Calculated properties

Calculations on a free-standing (110) film of 3 cation layers cut from α-PbO2-type (Pbcn) TiO2 (indexed on a 4.5 × 5.5 × 4.9 Å cell, bare) with r²SCAN on r²SCAN+rVV10 geometries (remark: not checked against measurements; these methods wrongly put other TiO2 phases below rutile) yield a total energy referenced to the bulk rutile structure (space group P42/mnm) of 388.9 meV per cation and an E_rel of the parent bulk (ref. bulk rutile, P42/mnm) of -19.5 meV per cation.